The reaction [C4H12NSi]* + Ru(chd)(CO)3 → [C4H12NSi]Ru(chd)(CO)2* + CO (Ru(chd)(CO)3 = tricarbonyl(1,3-cyclohexadiene)ruthenium) at a full inhibitor layer of bis(dimethylamino)dimethylsilane (bound by SiMe2(NMe2)2 + H* → SiC4H12N* + C2H7N; 2.1 per nm²), less one molecule per cell, on amorphous SiO2 with 4.1 OH/nm² (lateral cell area 1.45 nm², under 10 Pa of gas) was studied in transition-state theory on rev-vdW-DF2//r²SCAN+rVV10 (remark: not checked against measurements; an unconfirmed saddle; one patch of a glass that a learned potential made; the reference layer relaxed to a lower form; the slab has a lower form; with estimated vibrations), where its lg(r_net / s⁻¹) per site, competing pathways excluded, T = 150 °C equals -17.0, its lg(r_net / s⁻¹) per site, competing pathways excluded, T = 250 °C equals -13.7 and its lg(r_net / s⁻¹) per site, competing pathways excluded, T = 350 °C equals -11.4.